First-principles data

| Formula | Space group | Theory | Remark | Net magnetic moment [μB per atom] |
|---|---|---|---|---|
| orthorhombic potassium tetrafluoroferrate(III) (KFeF<sub>4</sub>) | Cmc2<sub>1</sub>, orthorhombic | r2SCAN+rVV10 | - | 0.00 |
| orthorhombic ThTiB<sub>4</sub> | Cmmm, orthorhombic | DFT (PBE) | - | 0.00 |
| orthorhombic K<sub>2</sub>LiVS<sub>4</sub> | Fddd, orthorhombic | DFT (PBE) | - | 0.00 |
| trigonal YCuSe<sub>2</sub> | P3m1, trigonal | r2SCANh | - | 0.00 |
| Cd2MnUO6 | C2/c | r2SCAN+U | the magnetic order is undecided | 0.50 |
| monoclinic Na<sub>2</sub>NiIrO<sub>4</sub> | P2/m, monoclinic | r2SCAN+U | - | 0.00 |
| trigonal Hf<sub>9</sub>Zr<sub>4</sub>Fe<sub>23</sub> | P31m, trigonal | r2SCAN meta-GGA | - | 1.16 |
| monoclinic Lu<sub>7</sub>Sc<sub>5</sub>O<sub>18</sub> | Pm, monoclinic | HSE06 hybrid DFT | - | 0.00 |
| K2TlBi | P63mc | DFT (PBE) | - | 0.00 |
| orthorhombic K<sub>2</sub>LiCu<sub>3</sub>S<sub>4</sub> | C222, orthorhombic | r2SCAN meta-GGA | - | 0.00 |
| rhombohedral NdFe3(BO3)4 | R32, #155 | r2SCAN+U | 4f moments left out | 0.00 |
| I-copper tungsten selenide | - | r2SCAN+rVV10 | - | 0.00 |
| orthorhombic Si<sub>3</sub>H<sub>2</sub> | Pmna, orthorhombic | DFT (PBE) | - | 0.00 |
| monoclinic Lu<sub>2</sub>CoRhO<sub>6</sub> | P2<sub>1</sub>/c, monoclinic | r2SCAN+U | - | 0.00 |
| tetragonal KVCl<sub>2</sub>F<sub>2</sub> | P4/mbm, tetragonal | r2SCAN+U | - | 0.00 |
| triclinic As<sub>6</sub>O<sub>5</sub>Cl<sub>8</sub> | P1, triclinic | r2SCAN meta-GGA | - | 0.00 |